Computed values

Q: What does HISS give for interstitial C near the interface of nitrided SiO2 on 4H-SiC(11-20) (2.3 Å into the 4H-SiC from interface 2, bonded to 1 C + 1 N + 1 Si at charge +2, bonded to 4 Si at charge -1) (remark: one site in one model; shallow levels aren't counted; the defect moves or rebonds away from this site; its depth differs with its charge)?
A: The favored charge state with the Fermi energy at the 4H-SiC VBM is 1 e and the stable charge q for a Fermi energy at the 4H-SiC conduction-band edge is -1 e.

Task: estimate the LAK on r2SCAN geometries result for a Zn atom (bonded to 4 O; 2.35 Å from the defect) at interstitial H (charge +1; as a hydroxyl; nearest metals Zn at 2.3 Å, Zn at 2.5 Å, In at 2.6 Å, In at 2.9 Å and Zn at 2.9 Å) in In-Zn-O in the amorphous phase (In:Zn at. ratio 1:3) (remark: such values missed their lab check; a learned potential made the glass; includes a lasting rearrangement of the glass).
Answer: ⁶⁷Zn quadrupole coupling C_Q (eQV_zz/h) 26.0 MHz

Task: estimate the r2SCAN+rVV10 result for rearranged bare-surface C54-TiSi2(001) with 11.5 S atoms per nm² adsorbed (1.57 nm² surface cell) (remark: a rebuilt layer, which a real surface needn't reach).
Answer: ⟨q_Bader⟩, added S, CN_Ti = 4 -1.08 e and r(S-Ti), average bond length for added S atoms bonded to 4 Ti 2.519 Å

Task: estimate the PBEsol ΔSCF on r2SCAN+rVV10 geometries result for an O atom (in C6H14O2Ti; bonded to C and Ti) of the adsorbed product of the step O-H* + O-Ti(OiPr)3* → (O)2Ti(OiPr)2* + iPrOH (earlier: Ti(OiPr)4 binds at O-H and loses OiPr as iPrOH) on monoclinic HfO2(-111) hydroxylated to 2.3 bridged and 2.3 terminal OH groups/nm² (areal coverage of 0.76 per square nanometer) (remark: its lab check passed, but had no case like this; the product may have lower forms).
Answer: binding energy E_b of the oxygen 1s level with respect to the vacuum level of the surface without adsorbates (calibrated to one measured line) 536.31 eV and E_B(O 1s) − E_B(substrate O 1s) 0.97 eV

Task: estimate the r2SCAN+rVV10 result for the band of the Si-N stretch of NH2 bonded to Si (mixed with the motion of the slab's own bonds; 7 modes per cell) at the reacting site before the step N-H* + HfI4 → N-HfI3* + HI on β-Si3N4(0001) with NH2 and NH coverages of 6.0 and 6.0 nm⁻² (cell area 1.5 nm²).
Answer: average bond length for the stretching mode 1.728 Å and Cartesian IFC between the bonded atoms in the bond direction 20.2 eV/Å²

Task: estimate the hybrid DFT (HSE06) result for the C_O–Hf_Zr complex in m-zirconia (charge +1, spin 1/2, on the O site with 3 Zr at a mean 2.09 Å, about C1 symmetry, nucleus: Zr with 7 O at 2.07 to 2.25 Å, 3.06 Å from the atom with the most spin).
Answer: C_Q(⁹¹Zr) -36.0 MHz, η 0.27, local spin population from Voronoi analysis 0.011 electrons, net s-electron spin within the atom's projector augmented-wave sphere 0.002 electrons and d-projected spin magnetization within the atom's PAW sphere 0.007 electrons

Task: estimate the r2SCAN on HSE06 geometries result for As on N's site next to Mn on Ga's site in wurtzite GaN (P63mc) (charge -1, spin 5/2, about C3v symmetry, nucleus: Mn with 3 N at 2.05 Å and 1 As at 2.35 Å, part of the defect and with the most spin) (remark: transition-metal guests' couplings missed their lab check; the orbital term is left out, and may be large).
Answer: isotropic part of the manganese-55 hyperfine interaction -51.7 MHz and axial hyperfine constant b(⁵⁵Mn) (A∥ = A_iso + 2b) -2.46 MHz

Task: estimate the r2SCAN+rVV10 result for the etch step (*Ge)SiF3 → *GeF + SiF2(g) (SiF2 leaving) on Ge(111):H (1 H per top Ge) (1.25 nm² surface cell) (remark: this method missed its lab check on barriers; the saddle may be that of another motion).
Answer: forward barrier height ΔE‡ 2.88 eV, backward barrier from the surface-bound products 0.16 eV and overall activation energy (maximum energy rise from any state to any later state, desorption included) 3.11 eV